Sc2AlN3 (space group Immm), (001) surface, 9.2 Å film | LDA (remark: doubtful: it includes the strain energy of another functional's geometry) | surface energy 2.97 J/m²
Ni(001) surface, 6.9 Å slab | GGA-PBEsol | surface energy 2.62 J/m²; vs measured: Ni (Fm-3m): mean surface energy = 2.28 J/m² (solid-vapor surface)